LaAgZn3 (P63/mmc) by r²SCAN -> n(La 5d) per atom summed over filled states 3.1, centre of gravity of the occupied La 5d states with respect to the Fermi energy -1.84 eV, n(La 4f) per atom summed over filled states 0.1, centre of gravity of the occupied La 4f states with respect to the Fermi energy -1.45 eV, n(Ag 4d) per atom summed over filled states 9.8, centre of gravity of the occupied Ag 4d states with respect to the Fermi energy -5.25 eV
Ti3Au2Ga3 (No. 71) by r²SCAN -> n(Ga 4p) per atom summed over filled states 2.5, centre of gravity of the occupied Ga 4p states with respect to the Fermi energy -3.41 eV
RbTi2Br8 (No. 2) by r²SCAN+U+rVV10 -> n(Rb 4p) per atom summed over filled states 6.0, centre of gravity of the occupied Rb 4p states with respect to the Fermi energy -11.50 eV, n(Ti 3d) per atom summed over filled states 2.5, centre of gravity of the occupied Ti 3d states with respect to the Fermi energy -3.38 eV, n(Br 4p) per atom summed over filled states 5.4, centre of gravity of the occupied Br 4p states with respect to the Fermi energy -3.44 eV
LaHoPdTe3 (P21/m) by r²SCAN+rVV10 -> n(Te 5s) per atom summed over filled states 1.7, centre of gravity of the occupied Te 5s states with respect to the Fermi energy -11.51 eV, n(Te 5p) per atom summed over filled states 4.4, centre of gravity of the occupied Te 5p states with respect to the Fermi energy -3.17 eV
BaPd6Sn4 (No. 187) by r²SCAN -> n(Ba 5p) per atom summed over filled states 5.9, centre of gravity of the occupied Ba 5p states with respect to the Fermi energy -13.50 eV, n(Pd 4d) per atom summed over filled states 9.4, centre of gravity of the occupied Pd 4d states with respect to the Fermi energy -3.14 eV, n(Sn 5s) per atom summed over filled states 1.5, centre of gravity of the occupied Sn 5s states with respect to the Fermi energy -7.68 eV
Ti3Ni4 (No. 148) by r²SCAN -> n(Ti 3d) per atom summed over filled states 2.9, centre of gravity of the occupied Ti 3d states with respect to the Fermi energy -2.38 eV, n(Ni 3d) per atom summed over filled states 8.8, centre of gravity of the occupied Ni 3d states with respect to the Fermi energy -2.46 eV
In3Ga7 (No. 12) by r²SCAN -> n(In 5s) per atom summed over filled states 1.2, centre of gravity of the occupied In 5s states with respect to the Fermi energy -4.66 eV, n(In 5p) per atom summed over filled states 1.6, centre of gravity of the occupied In 5p states with respect to the Fermi energy -3.80 eV, n(Ga 4s) per atom summed over filled states 1.2, centre of gravity of the occupied Ga 4s states with respect to the Fermi energy -5.70 eV
Ti4CuGa5 (No. 83) by r²SCAN -> n(Ti 3d) per atom summed over filled states 3.0, centre of gravity of the occupied Ti 3d states with respect to the Fermi energy -1.53 eV, n(Cu 3d) per atom summed over filled states 9.7, centre of gravity of the occupied Cu 3d states with respect to the Fermi energy -3.22 eV, n(Ga 4s) per atom summed over filled states 1.1, centre of gravity of the occupied Ga 4s states with respect to the Fermi energy -6.88 eV
Ba2Bi2Se5 (No. 46) by r²SCAN+rVV10 -> n(Ba 5p) per atom summed over filled states 6.0, occupied Ba 5p band center relative to the valence band maximum -12.89 eV, n(Bi 6s) per atom summed over filled states 1.9, occupied Bi 6s band center relative to the valence band maximum -10.52 eV, n(Bi 6p) per atom summed over filled states 2.4, n(Se 4p) per atom summed over filled states 4.9
C21H16OS (No. 2) by r²SCAN+rVV10 -> n(S 3p) per atom summed over filled states 4.0, occupied S 3p band center relative to the valence band maximum -2.70 eV
La2Au4ZnSi3 (No. 115) by r²SCAN -> n(La 5d) per atom summed over filled states 2.3, centre of gravity of the occupied La 5d states with respect to the Fermi energy -2.70 eV, n(La 4f) per atom summed over filled states 0.2, centre of gravity of the occupied La 4f states with respect to the Fermi energy -2.10 eV, n(Au 5d) per atom summed over filled states 9.5, centre of gravity of the occupied Au 5d states with respect to the Fermi energy -5.54 eV
HfNi6Ge4 (No. 187) by r²SCAN -> n(Hf 5d) per atom summed over filled states 3.1, centre of gravity of the occupied Hf 5d states with respect to the Fermi energy -2.99 eV, n(Ni 3d) per atom summed over filled states 8.9, centre of gravity of the occupied Ni 3d states with respect to the Fermi energy -2.31 eV, n(Ge 4s) per atom summed over filled states 1.4, centre of gravity of the occupied Ge 4s states with respect to the Fermi energy -9.87 eV